Simulation summary

With scalar-relativistic r²SCAN, we obtain for a free pair of neutral carbon and cobalt atoms (lowest electronic state found, the interaction energy over the bare nuclei's repulsion) (remark: not checked against measurements; r2SCAN's free Co atom has a configuration that isn't the lowest in CCSD(T)) a screening function at r = 0.6 Å of 0.0458, a screening function at r = 0.7 Å of 0.0274, a screening function at r = 0.8 Å of 0.0163, a screening function at r = 0.9 Å of 0.00938, a screening function at r = 1 Å of 0.00495 and a screening function at r = 1.1 Å of 0.00196.
Calculations on a free pair of neutral vanadium and zirconium atoms (lowest electronic state found, the interaction energy over the bare nuclei's repulsion) with scalar-relativistic r²SCAN (remark: not checked against measurements; r2SCAN's free V atom has a configuration that isn't the lowest in CCSD(T); r2SCAN's free Zr atom has a configuration that isn't the lowest in CCSD(T)) yield a screening function at r = 1.5 Å of 0.000620, a screening function at r = 1.6 Å of 0.000190, a screening function at r = 1.8 Å of -0.000216 and a screening function at r = 2 Å of -0.000324.
Calculations on an isolated pair of neutral Se and La atoms (lowest electronic state found, the interaction energy over the bare nuclei's repulsion) with scalar-relativistic r²SCAN (remark: not checked against measurements; r2SCAN's free La atom has a configuration that isn't the lowest in CCSD(T)) yield a screening function at r = 1.1 Å of 0.00599, a screening function at r = 1.2 Å of 0.00442, a screening function at r = 1.3 Å of 0.00322, a screening function at r = 1.4 Å of 0.00232, a screening function at r = 1.5 Å of 0.00162 and a screening function at r = 1.6 Å of 0.00108.
Calculations on an isolated pair of neutral Ga and In atoms (lowest electronic state found, the interaction energy over the bare nuclei's repulsion) with scalar-relativistic r²SCAN (remark: not checked against measurements) yield a screening function at r = 1.3 Å of 0.00254, a screening function at r = 1.4 Å of 0.00175, a screening function at r = 1.5 Å of 0.00120, a screening function at r = 1.6 Å of 0.000809, a screening function at r = 1.8 Å of 0.000321 and a screening function at r = 2 Å of 6.09e-05.
Calculations on an isolated pair of neutral F and Na atoms (lowest electronic state found, the interaction energy over the bare nuclei's repulsion) with scalar-relativistic r²SCAN (remark: not checked against measurements) yield a screening function at r = 0.1 Å of 0.531, a screening function at r = 0.125 Å of 0.465, a screening function at r = 0.15 Å of 0.412, a screening function at r = 0.2 Å of 0.332, a screening function at r = 0.25 Å of 0.272 and a screening function at r = 0.3 Å of 0.220.
Calculations on a free pair of neutral bromine and lutetium atoms (lowest electronic state found, the interaction energy over the bare nuclei's repulsion) with scalar-relativistic r²SCAN (remark: not checked against measurements) yield a screening function at r = 1.4 Å of 0.00142, a screening function at r = 1.5 Å of 0.000956, a screening function at r = 1.6 Å of 0.000613, a screening function at r = 1.8 Å of 0.000153, a screening function at r = 2 Å of -0.000110 and a screening function at r = 2.2 Å of -0.000255.
With scalar-relativistic r²SCAN, we obtain for a free pair of neutral aluminum and platinum atoms (lowest electronic state found, the interaction energy over the bare nuclei's repulsion) (remark: not checked against measurements; lacks spin-orbit coupling, which matters here) a screening function at r = 0.9 Å of 0.0113, a screening function at r = 1 Å of 0.00795, a screening function at r = 1.1 Å of 0.00541, a screening function at r = 1.2 Å of 0.00361, a screening function at r = 1.3 Å of 0.00234 and a screening function at r = 1.4 Å of 0.00143.
Calculations on a free pair of neutral gallium and selenium atoms (lowest electronic state found, the interaction energy over the bare nuclei's repulsion) with scalar-relativistic r²SCAN (remark: not checked against measurements) yield a screening function at r = 0.6 Å of 0.0369, a screening function at r = 0.7 Å of 0.0250, a screening function at r = 0.8 Å of 0.0160, a screening function at r = 0.9 Å of 0.0105, a screening function at r = 1 Å of 0.00710 and a screening function at r = 1.1 Å of 0.00486.